DFT results

| Crystal | Space group | Functional | Result |
|---|---|---|---|
| KOsOCl4 | C2/m | rev-vdW-DF2 | density of electronic states g(E) within roughly 0.2 eV on either side of the Fermi level 0.657 states/eV per atom; spin polarization P close to the Fermi level -49.53 %; maximum local spin moment 0.535 μ_B |
| LuSc2ZnN | P4/mmm, no. 123 | hybrid DFT (HSE06) | density of electronic states g(E) within roughly 0.2 eV on either side of the Fermi level 0.287 states/eV per atom; VRH shear modulus G 86.13 GPa; Young's modulus E in the Hill approximation 203.7 GPa; elastic constant C11 209.7 GPa; elastic constant C12 66.85 GPa; elastic constant C13 44.50 GPa |
| Mg4Pd3In | P4/mmm, no. 123 | HLE17 | density of electronic states g(E) within roughly 0.2 eV on either side of the Fermi level 0.310 states/eV per atom |
| Mn4GeC2As | P-6m2, no. 187 | DFT (r2SCAN) | density of electronic states g(E) within roughly 0.2 eV on either side of the Fermi level 0.489 states/eV per atom; spin polarization P close to the Fermi level 1.00 %; maximum local spin moment 2.355 μ_B |